DFT results

Within rev-vdW-DF2, the band of the Si-H stretch of SiH bonded to Ge and two Si (one mode per cell) beside the reacting site before the step SiH2Cl2(g) → SiH2Cl* + Cl* (at two bonded surface atoms (bare Ge and bare Ge)) on otherwise hydrogen-terminated Si(110) surface (cell area 1.3 nm²) is found to have a harmonic wavenumber of 2048 cm-1.
The band of the C-C stretch of CH3 bonded to C (mixed with the rock of CH3 bonded to C; skeletal bend at C bonded to three C and N; the highest in wavenumber of 3 such; 4 modes per cell) at the reacting site after the step O-H* + Mo(NtBu)2(NMe2)2 → O-Mo(NtBu)2(NMe2)* + HNMe2 on hydroxylated (101) face of α-cristobalite SiO2 with 4.9 OH nm⁻² present as single silanols (cell area 1.6 nm²) was studied in rev-vdW-DF2 (remark: such values missed their lab check in r2SCAN+rVV10; the product may have lower forms), where its harmonic wavenumber (intensity-weighted mean) equals 1196 cm-1.
Within r2SCAN+rVV10, the band of the O-C stretch of CH bonded to two C and O (mixed with the C-C stretch of CH3 bonded to C; one mode per cell) at the reacting site after the step AlMe2(OiPr) → AlMe(OiPr)* + Me* on Mo(110) (clean) (cell area 1.1 nm²) (remark: such values missed their lab check in r2SCAN+rVV10; the product may have lower forms) is found to have a harmonic wavenumber of 824 cm-1 and a harmonic wavenumber with D in place of H of 726 cm-1.
Within r2SCAN+rVV10, the band of the bend of CH bonded to two C and Ru (the 7th highest in wavenumber of 7 such; one mode per cell) at the reacting site after the step C5H5* → C5H4* + H* (earlier: Cp is adsorbed alone) on Ru(0001) (clean) (cell area 1.0 nm²) (remark: such values missed their lab check in r2SCAN+rVV10; the product may have lower forms) is found to have a harmonic wavenumber of 704 cm-1 and a harmonic wavenumber with D in place of H of 511 cm-1.
Within r2SCAN+rVV10, a loss peak (mostly the O-H stretch of hydrogen-bonded OH bonded to Ga and In; the higher in wavenumber of 2 such) in the infrared difference spectrum (after less before, reacting groups only, field normal to the surface, 20 cm-1 line width) of the step O-H* + O-SiH2(NEt2)* → (O)2SiH2* + HNEt2 (earlier: SiH2(NEt2)2 binds at O-H and loses NEt2 as HNEt2) on amorphous InGaZnO4 with 6.9 OH/nm² (cell area 1.2 nm²) (remark: such values missed their lab check in r2SCAN+rVV10; one small patch, and a learned potential made the glass; the product may have lower forms) is found to have a harmonic wavenumber of 3412 cm-1.
A loss peak (mostly the symmetric C-H stretch of CH3 bonded to N) in the infrared difference spectrum (after less before, reacting groups only, field normal to the surface, 20 cm-1 line width) of the step N-Hf(NH2)(NMe2)2* + NH3 → N-Hf(NH2)2(NMe2)* + HNMe2 (earlier: Hf(NMe2)4 binds at N-H and loses NMe2 as HNMe2, then NH3 replaces the grafted group's NMe2 with NH2, releasing HNMe2) on (0001)-oriented β-Si3N4 with 6.0 NH2 and 6.0 NH surface species per nm² (cell area 1.5 nm²) was studied in r2SCAN+rVV10 (remark: such values missed their lab check in r2SCAN+rVV10; the product may have lower forms), where its harmonic wavenumber equals 2900 cm-1.
A complex of substitutional magnesium on the aluminum site and an interstitial hydrogen atom in wurtzite aluminum nitride (P6_3mc, #186) (charge 0, Cs symmetry, local vibrational mode: the highest of 3, mainly a stretch of N-H) was studied in RPBE at r2SCAN's lattice, where its harmonic wavenumber equals 3143 cm-1.
Within HSE06 at r2SCAN's lattice, a complex of substitutional titanium on the hafnium site and an interstitial nitrogen atom in monoclinic hafnium oxide (P2_1/c, #14) (charge +2, C1 symmetry, local vibrational mode: the highest of 2) (remark: its lab check passed, but had no case like this) is found to have a harmonic wavenumber of 1174 cm-1.